DFT results

According to DFT (PBEsol), Zr substituting for La in LaY2AlC (P2/m) (1 in 6) has a D(E) averaged from about 0.4 eV below to about 0.4 eV above E_F of 0.528 states/eV per atom.
At the HSE12 level, the neutral point defect V(Pt) in Pd7Pt2 (P-31m) (supercell of 27 atoms) shows a D(E) averaged from about 0.4 eV below to about 0.4 eV above E_F of 1.017 states/eV per atom.
According to HSE06 hybrid DFT, the point defect Zn(Be) (11-fold site) in tetraberyllium boride (P4/nmm) (dopant: Zn, 12.5%) has a D(E) averaged from about 0.4 eV below to about 0.4 eV above E_F of 0.084 states/eV per atom.
According to r²SCAN+SOC, a neutral Al-on-Hf antisite in Hf3Au2CuAl3 (P31m) (27-atom cell) has a D(E) averaged from about 0.4 eV below to about 0.4 eV above E_F of 0.385 states/eV per atom.
At the r²SCAN+D3(BJ) level, the point defect C(S) in 1T-vanadium(IV) sulfide (1/18 substitution) shows a D(E) averaged from about 0.4 eV below to about 0.4 eV above E_F of 0.411 states/eV per atom, an electron spin polarization in an energy window around E_F of 65.00 %, a net spin magnetic moment per cell of 7.041 μB and a largest atomic spin magnetic moment of 1.128 μB.
According to r²SCAN+SOC, a neutral Nb-on-Ta antisite in Ti2TaNbC4 (Pmmm) (32-atom cell) has a D(E) averaged from about 0.4 eV below to about 0.4 eV above E_F of 0.268 states/eV per atom.
At the DFT (PBEsol) level, Al2Ir2CrTi2Mg (P-4m2) shows a D(E) averaged from about 0.4 eV below to about 0.4 eV above E_F of 0.483 states/eV per atom and a largest atomic spin magnetic moment of 1.270 μB.
At the r2SCAN meta-GGA level, the point defect S(Ni) (site 1 of 2) in Ni4BaO8 (R-3m) (1/8 substitution) shows a D(E) averaged from about 0.4 eV below to about 0.4 eV above E_F of 0.365 states/eV per atom, an electron spin polarization in an energy window around E_F of 62.70 %, a net spin magnetic moment per cell of 5.981 μB and a largest atomic spin magnetic moment of 1.505 μB.
According to rev-vdW-DF2, a neutral Se-on-Te antisite (4-fold site) in BaTeSe (Imm2) (36-atom cell) has a D(E) averaged from about 0.4 eV below to about 0.4 eV above E_F of 0.182 states/eV per atom.
According to DFT (PBEsol), the neutral point defect B(i) in In4Y3 (R-3) (supercell of 28 atoms) has a D(E) averaged from about 0.4 eV below to about 0.4 eV above E_F of 0.614 states/eV per atom.
According to r2SCAN meta-GGA, the point defect Cd(Al) in AlAgPdPt (P4mm) (1/8 substitution) has a D(E) averaged from about 0.4 eV below to about 0.4 eV above E_F of 0.256 states/eV per atom.
At the HSE03 level, Bi2Ni3Se2 (C2/m) shows a D(E) averaged from about 0.4 eV below to about 0.4 eV above E_F of 0.251 states/eV per atom.
According to r2SCAN meta-GGA, Pb substituting for Al in SrNiAl2 (R-3m) (1 in 16) has a D(E) averaged from about 0.4 eV below to about 0.4 eV above E_F of 0.577 states/eV per atom.
According to SOGGA, TaVO4 (I-4m2) has a D(E) averaged from about 0.4 eV below to about 0.4 eV above E_F of 0.477 states/eV per atom, an electron spin polarization in an energy window around E_F of 91.65 % and a largest atomic spin magnetic moment of 1.783 μB.
According to r²SCAN+rVV10, the point defect Cu(Ti) in L12 titanium trialuminide (Pm-3m) (1/8 substitution) has a D(E) averaged from about 0.4 eV below to about 0.4 eV above E_F of 0.453 states/eV per atom.
According to BEEF-vdW, Au4ScCa (P4/mmm) has a D(E) averaged from about 0.4 eV below to about 0.4 eV above E_F of 0.471 states/eV per atom.